neutral Ca atom interacting with a neutral Kr atom in vacuum, collision treated classically, repulsive wall only, lowest state found, as a function of relative translational energy by scalar-relativistic MP2 (remark: not checked against measurements; less sure, as one determinant describes the pair poorly) → momentum-transfer cross section (at 100 eV) 4.51 Å², momentum-transfer cross section (at 300 eV) 2.55 Å², momentum-transfer cross section (at 1000 eV) 1.22 Å²
gaseous Se(NEtMe)(OH), name: (ethylmethylamido)(hydroxo)selenium by ωB97X-D3(BJ) → Se-N distance 1.784 Å, Se-O distance 1.819 Å, N-Se-O angle 105 degrees
dissociation of adsorbed MoF3 into adsorbed MoF2 and F on Mo(321) by optB88-vdW//rev-vdW-DF2 (remark: the same calculation in rev-vdW-DF2 missed its lab check) → activation barrier from the adsorbed reactant 0.10 eV
gaseous RuS2⁻, quartet, anion of: ruthenium disulfide by ωB97X-D3(BJ) (remark: a ground state's spin is unsure) → harmonic wavenumber (mode 1 of 3 in ascending order) 110 cm-1, harmonic wavenumber (mode 2 of 3 in ascending order) 502 cm-1, harmonic wavenumber (mode 3 of 3 in ascending order) 514 cm-1
the gas-phase reaction GeH3(NH2) → GeH3 + NH2 by PBE0-D3(BJ) → Ge-N distance to the leaving ligand in the reactant 1.839 Å, total Wiberg-Mayer bond order to the leaving ligand 0.92, relaxed force constant of the bond that breaks 316 N/m, Bader charge on the leaving ligand in the reactant -0.53 e, electronic dissociation energy to unrelaxed fragments 359 kJ/mol
hafnium disilicide [Cmcm], Si-on-Hf antisite (SiHf) by RPBE + defect scattering theory (remark: not checked against measurements) → residual resistivity in the dilute limit (averaged over directions) 17.6 μΩ cm per at.%
amorphous mixed oxide of indium, gallium and zinc in the atomic proportions 3:2:1, 24 Ga atoms, sample 1, generated by quenching, no defect introduced by HSE06 on r2SCAN geometries (remark: such values missed their lab check; a learned potential made the glass) → mean size of the quadrupole coupling C_Q of ⁷¹Ga (over all) 17.5 MHz, mean size of the quadrupole coupling C_Q of ⁷¹Ga (over the 16 bonded to 4 O) 18.9 MHz, mean size of the quadrupole coupling C_Q of ⁷¹Ga (over the 8 bonded to 5 O) 14.9 MHz
a-InGaZnO4, O atom (bonded to 1 Ga and 2 Zn; 2.89 Å from the defect) at an O vacancy (charge 0; the missing O was bonded to 1 In and 3 Zn; nearest metals Zn at 1.6 Å, Zn at 1.8 Å, In at 1.9 Å, Zn at 2.5 Å and Ga at 3.3 Å) by r2SCAN (remark: such values missed their lab check; a learned potential made the glass) → quadrupole coupling C_Q of ¹⁷O 5.49 MHz, field-gradient asymmetry η 0.47